DFT results

Y2PdAu3Al4 in P-4m2 by r2SCAN → Bader volume averaged over Y sites 16.3 Å³, Bader volume averaged over Pd sites 25.1 Å³, Bader volume averaged over Au sites 33.4 Å³, Bader volume averaged over Al sites 8.4 Å³
K₂Np₃VO₁₂ in C2/m, no. 12 by HSE06 → theoretical energy gap 2.67 eV